crystal & space group & system & functional & remark & result \\
\hline
TaNb$_8$ & - & (100) surface slab, thickness ≈ 10 Å, V substituted for the outermost Nb & HSE06 & - & work function 3.48 eV \\
PdN$_2$O$_6$ & - & neutral vacant N site (Va$_{N}$) in a sheet, 36-atom supercell & PBEsol & doubtful & ionization potential 6.84 eV \\
SrLaCu2Sb2 & P-3m1 & K substituting for La, 1 in 4 & BLYP & doubtful: it includes the strain energy of another functional's geometry & substitution energy 1.24 eV \\
CaMg5Cu2 & Immm & - & PET-MAD-S 1.6 (machine-learned potential) & - & formation energy -0.06 eV per atom \\